DFT results

| Compound | Symmetry | System | Method | Remark | Initial-state Mg 2p core-level binding-energy shift relative to the perfect crystal, averaged over 4 atoms 2.5 Å from the defect center [eV] | Initial-state Mg 2p BE shift vs. pristine bulk (one atom, 3.4 Å from defect center) [eV] |
|---|---|---|---|---|---|---|
| MgO | Fm-3m | Na on Mg's site next to a vacancy of O, charge +1 | r²SCAN | such values missed their lab check, which had only other elements; the frozen core may make Mg's shifts 10 to 20% too large | 0.68 | 0.79 |